Calculated properties

When a Zn atom (bonded to 3 O; 2.81 Å from the defect) at an O vacancy holding two H (charge 0; as two H on metals; the missing O was bonded to 1 Ga and 3 Zn; nearest metals Zn at 1.6 Å, Ga at 2.0 Å, Zn at 2.2 Å, Zn at 2.3 Å and Ga at 3.3 Å) in amorphous GaZnO_x (Ga/Zn = 1/5) is calculated with LAK on r²SCAN geometries (remark: such values missed their lab check; a learned potential made the glass), the quadrupole coupling C_Q of ⁶⁷Zn is 59.7 MHz.

We ran LAK on r²SCAN geometries on a Zn atom (bonded to 4 O; 3.38 Å from the defect) at an O vacancy holding two H (charge +2; as one H on metal and a hydroxyl; the missing O was bonded to 4 Zn; nearest metals Zn at 1.8 Å, Zn at 1.9 Å, Zn at 2.1 Å, Zn at 2.4 Å and Zn at 3.4 Å) in amorphous Ga-Zn oxide (Ga:Zn = 1:2) (remark: such values missed their lab check; a learned potential made the glass; the sign means little, as η is near 1) and found that its quadrupole coupling C_Q of ⁶⁷Zn is 16.0 MHz.

We ran LAK on r²SCAN geometries on a Zn atom (neighbours O at 1.92, 1.93, 2.00 and 2.08 Å; nearest metal Zn at 2.96 Å; 2.37 Å from the defect) at interstitial H (charge +1; as a hydroxyl; nearest metals Zn at 2.4 Å, Ga at 2.4 Å, Zn at 2.6 Å, In at 2.7 Å and Ga at 2.8 Å) in amorphous multicomponent oxide with In, Ga and Zn cations in a mole ratio of 1:1:4 (remark: such values missed their lab check; a learned potential made the glass; includes a lasting rearrangement of the glass) and found that its quadrupole coupling C_Q of ⁶⁷Zn is 21.6 MHz and its field-gradient asymmetry η is 0.67.

When a Zn atom (bonded to 5 O; 2.92 Å from the defect) at interstitial H (charge -1; as a hydroxyl; nearest metals Zn at 2.4 Å, Zn at 2.9 Å, In at 2.9 Å, Zn at 2.9 Å and In at 3.0 Å) in amorphous InZnO_x (In/Zn = 1/3) is calculated with HSE06 on r²SCAN geometries (remark: such values missed their lab check; a learned potential made the glass; it may ionize in a larger cell; metals trap two of the electrons, and in HSE06 such forms are almost never as stable as charge +1; includes a lasting rearrangement of the glass), the quadrupole coupling C_Q of ⁶⁷Zn is 20.5 MHz.

We ran HSE06 on r²SCAN geometries on a Zn atom (bonded to 4 O at 1.95 to 2.02 Å) (the higher in coupling of 2 such) in amorphous InZnO_x (In/Zn = 1/2) (defect-free, melt-quenched sample 7) (remark: such values missed their lab check; a learned potential made the glass) and found that its quadrupole coupling C_Q of ⁶⁷Zn is 9.9 MHz.

When a Zn atom (bonded to 4 O; 2.94 Å from the defect) at interstitial H (charge +1; as a hydroxyl; nearest metals Ga at 2.4 Å, Ga at 2.5 Å, Ga at 2.6 Å, Zn at 2.9 Å and Zn at 3.1 Å) in amorphous Ga-Zn oxide (Ga:Zn = 1:1) is calculated with r2SCAN (remark: such values missed their lab check; a learned potential made the glass; includes a lasting rearrangement of the glass), the quadrupole coupling C_Q of ⁶⁷Zn is 13.5 MHz and the field-gradient asymmetry η is 0.24.

When a Zn atom (bonded to 4 O; 3.75 Å from the defect) at an O vacancy holding two H (charge +2; as one H on metal and a hydroxyl; the missing O was bonded to 2 In and 2 Zn; nearest metals In at 2.1 Å, In at 2.2 Å, Zn at 2.6 Å, Zn at 3.1 Å and Zn at 3.2 Å) in amorphous multicomponent oxide with In, Ga and Zn cations in a mole ratio of 2:1:3 is calculated with LAK on r²SCAN geometries (remark: such values missed their lab check; a learned potential made the glass), the quadrupole coupling C_Q of ⁶⁷Zn is -27.3 MHz.

When a Zn atom (bonded to 4 O; to 5 O without the defect; 3.11 Å from the defect) at interstitial H (charge -1; as a hydroxyl; nearest metals Ga at 2.3 Å, Zn at 2.4 Å, In at 2.9 Å, Zn at 3.1 Å and In at 3.3 Å) in amorphous In-Ga-Zn oxide (In:Ga:Zn = 2:1:2) is calculated with LAK on r²SCAN geometries (remark: such values missed their lab check; a learned potential made the glass; the structure isn't a minimum in HSE06; metals trap two of the electrons, and in HSE06 such forms are almost never as stable as charge +1; includes a lasting rearrangement of the glass), the quadrupole coupling C_Q of ⁶⁷Zn is 21.5 MHz.

When a Zn atom (with a share of the trapped electrons; neighbours O at 1.95, 2.00 and 2.27 Å; nearest metal Ga at 2.35 Å; 2.57 Å from the defect) at interstitial H (charge -1; as a hydroxyl; nearest metals Zn at 2.6 Å, In at 2.7 Å, Ga at 3.4 Å, Ga at 3.5 Å and Zn at 3.6 Å) in amorphous InGaZnO4 of low density (5.24 g/cm³) is calculated with r2SCAN (remark: such values missed their lab check; a learned potential made the glass; metals trap two of the electrons, and in HSE06 such forms are almost never as stable as charge +1; includes a lasting rearrangement of the glass), the quadrupole coupling C_Q of ⁶⁷Zn is -29.3 MHz and the field-gradient asymmetry η is 0.89.

We ran LAK on r²SCAN geometries on a Zn atom (bonded to 4 O; 3.42 Å from the defect) at interstitial H (charge -1; as a hydroxyl; nearest metals Zn at 2.5 Å, Ga at 2.5 Å, Zn at 2.5 Å, Ga at 2.7 Å and Zn at 3.0 Å) in amorphous In-Ga-Zn oxide (In:Ga:Zn = 1:3:6) (remark: such values missed their lab check; a learned potential made the glass; metals trap two of the electrons, and in HSE06 such forms are almost never as stable as charge +1; includes a lasting rearrangement of the glass) and found that its quadrupole coupling C_Q of ⁶⁷Zn is 17.0 MHz.

When a Zn atom (bonded to 5 O at 1.96 to 2.35 Å) in amorphous In-Ga-Zn oxide (In:Ga:Zn = 4:1:1) (defect-free, quenched sample 5) is calculated with r2SCAN (remark: such values missed their lab check; a learned potential made the glass), the quadrupole coupling C_Q of ⁶⁷Zn is 11.1 MHz and the field-gradient asymmetry η is 0.61.

When a Zn atom (bonded to 4 O at 1.98 to 2.07 Å) in amorphous multicomponent oxide with In, Ga and Zn cations in a mole ratio of 5:1:3 (defect-free, melt-quenched sample 5) is calculated with HSE06 on r²SCAN geometries (remark: such values missed their lab check; a learned potential made the glass; the sign means little, as η is near 1), the quadrupole coupling C_Q of ⁶⁷Zn is 18.1 MHz.

We ran HSE06 on r²SCAN geometries on a Zn atom (bonded to 4 O at 1.90 to 1.99 Å) in amorphous InZnO_x (In/Zn = 2/1) (defect-free, melt-quenched sample 7) (remark: such values missed their lab check; a learned potential made the glass) and found that its quadrupole coupling C_Q of ⁶⁷Zn is 19.7 MHz.

When a Zn atom (bonded to 5 O; 3.44 Å from the defect) at an O vacancy (charge +2; the missing O was bonded to 3 In; nearest metals In at 2.5 Å, In at 2.6 Å, In at 3.0 Å, Zn at 3.2 Å and Zn at 3.4 Å) in amorphous multicomponent oxide with In, Ga and Zn cations in a mole ratio of 3:1:2 is calculated with r2SCAN (remark: such values missed their lab check; a learned potential made the glass), the quadrupole coupling C_Q of ⁶⁷Zn is 8.8 MHz and the field-gradient asymmetry η is 0.16.

When a Zn atom (bonded to 4 O; 3.68 Å from the defect) at an O vacancy holding one H (charge -1; as H on metal; the missing O was bonded to 2 In and 2 Zn; nearest metals Zn at 1.8 Å, Zn at 2.0 Å, In at 2.3 Å, In at 2.7 Å and Zn at 3.4 Å) in amorphous InZnO_x (In/Zn = 1/5) is calculated with HSE06 on r²SCAN geometries (remark: such values missed their lab check; a learned potential made the glass; it may ionize in a larger cell; metals trap two of the electrons, and in HSE06 such forms are almost never as stable as charge +1), the quadrupole coupling C_Q of ⁶⁷Zn is 21.4 MHz.

When a Zn atom (neighbours O at 1.90, 1.97, 1.99 and 2.09 Å; nearest metal Ga at 2.93 Å; 3.14 Å from the defect) at interstitial H (charge +1; as a hydroxyl; nearest metals Zn at 2.4 Å, Ga at 2.6 Å, Zn at 2.6 Å, Zn at 2.7 Å and In at 2.8 Å) in amorphous multicomponent oxide with In, Ga and Zn cations in a mole ratio of 5:1:6 is calculated with HSE06 on r²SCAN geometries (remark: such values missed their lab check; a learned potential made the glass), the quadrupole coupling C_Q of ⁶⁷Zn is 34.6 MHz and the field-gradient asymmetry η is 0.65.